Simulation summary

[phonons alone in r²SCAN, at 300 K] Ca2Mg2Cu6Zn9 (space group R-3m), spin-orbit: if heavy: resistivity due to electron-phonon scattering at 300 K = 12.52 uOhm cm, conduction-electron mean free path at 300 K calculated with r2SCAN plus any correction for spin-orbit interaction = 11.5 nm
[phonons alone in r²SCAN, at 300 K] ScBeSi (space group P63/mmc), spin-orbit: if heavy: resistivity due to electron-phonon scattering at 300 K = 14.35 uOhm cm, conduction-electron mean free path at 300 K calculated with r2SCAN plus any correction for spin-orbit interaction = 9.5 nm
[phonons alone in r²SCAN, at 300 K] Ca2Cu3Zn14 (space group R-3m), spin-orbit: if heavy: resistivity due to electron-phonon scattering at 300 K = 16.26 uOhm cm, conduction-electron mean free path at 300 K calculated with r2SCAN plus any correction for spin-orbit interaction = 10.1 nm
[phonons alone in r²SCAN, at 300 K] Y3RuO (space group Pnma), spin-orbit: if heavy: resistivity due to electron-phonon scattering at 300 K = 102.45 uOhm cm, electron mean free path at 300 K = 5.5 nm
[phonons alone in PBEsol, with the spins held in order, at 300 K] MnAg3 (space group Imma): resistivity due to electron-phonon scattering at 300 K = 12.95 uOhm cm, electronic mean free path ℓ (300 K, phonon scattering only) = 14.8 nm
[phonons alone in r²SCAN, at 300 K] CuBe2 (space group Fd-3m), spin-orbit: if heavy: resistivity due to electron-phonon scattering at 300 K = 4.78 uOhm cm, conduction-electron mean free path at 300 K calculated with r2SCAN plus any correction for spin-orbit interaction = 30.6 nm
[phonons alone in PBEsol, with the spins held in order, at 300 K] GdMnNi2Cu2 (space group Imm2): resistivity due to electron-phonon scattering at 300 K = 20.70 uOhm cm, electronic mean free path ℓ (300 K, phonon scattering only) = 10.5 nm
[the Boltzmann equation for a metal (on r²SCAN's electron-phonon coupling, with PBEsol's spin-orbit correction)] HfNb2C3 (space group P-3m1), spin-orbit: if heavy: resistivity due to electron-phonon scattering at 300 K = 28.79 uOhm cm, phonon-limited resistivity at 300 K along the most conductive direction (r2SCAN, with any spin-orbit correction) = 27.76 uOhm cm, resistivity anisotropy ρ_max/ρ_min (r2SCAN, with any spin-orbit correction) = 1.12, conduction-electron mean free path at 300 K calculated with r2SCAN plus any correction for spin-orbit interaction = 4.5 nm, Drude momentum relaxation time of electrons at 300 K in r2SCAN, with any spin-orbit coupling correction included = 6.0 fs, 300 K resistivity of 8-nm-wide square nanowires from r2SCAN, corrected for spin-orbit interaction where applicable = 41.8 uOhm cm
[phonons alone in r²SCAN, at 300 K] LiMgCuGa (space group F-43m), spin-orbit: if heavy: resistivity due to electron-phonon scattering at 300 K = 5.82 uOhm cm, conduction-electron mean free path at 300 K calculated with r2SCAN plus any correction for spin-orbit interaction = 18.8 nm
[phonons alone in PBEsol, with the spins held in order, at 300 K] MnAu (space group P4/mmm): resistivity due to electron-phonon scattering at 300 K = 20.78 uOhm cm, electronic mean free path ℓ (300 K, phonon scattering only) = 6.4 nm
[phonons alone in r²SCAN, at 300 K] ScVC2 (space group P63/mmc), spin-orbit: if heavy: resistivity due to electron-phonon scattering at 300 K = 12.20 uOhm cm, conduction-electron mean free path at 300 K calculated with r2SCAN plus any correction for spin-orbit interaction = 11.3 nm
[phonons alone in r²SCAN, at 300 K] ScAlB4 (space group Cmmm), spin-orbit: if heavy: resistivity due to electron-phonon scattering at 300 K = 12.42 uOhm cm, conduction-electron mean free path at 300 K calculated with r2SCAN plus any correction for spin-orbit interaction = 17.4 nm